Simulation summary

Compound	Case	Theory	Remark	IR intensity per cell with the field normal to the surface [km/mol]
α-cristobalite SiO2(101) slab bearing 4.9 single silanols (≡Si-OH) per square nanometer of surface	band of the wag of NH2 bonded to N and Ru (mixed with the N-N stretch of NH2 bonded to N and Ru; skeletal bend at Ru bonded to two N and two O; one mode per cell) at the reacting site after the step O-Ru(EtCp)* + N2H4 → O-Ru(NHNH2)* + EtCpH (earlier: Ru(EtCp)(dmpd) binds at O-H and loses dmpd as Hdmpd; dmpd = 2,4-dimethylpentadienyl), 1.6 nm² cell	r²SCAN+rVV10	not checked against measurements; the product may have lower forms	14